compound	symmetry	theory	electronic density of states near the Fermi level (within about 0.4 eV) [states/eV per atom]
Ag3Hg	Pm-3m	WC	0.272